Computed values

r2SCAN+rVV10 gives an As dangling bond (backed by one As, one Ga and one In) near the interface of Al2O3 on As-terminated In0.5Ga0.5As(001) (1.4 Å into the In0.5Ga0.5As from interface 2, the lower As-terminated (001) face of In0.5Ga0.5As against Al2O3, total charge 0, reaction: As• + H2 → As-H + H) (remark: one path at one site in one model; the released atom ends up bonded, not free; not checked against measurements) a reaction energy from separated reactants to separated products of 1.66 eV.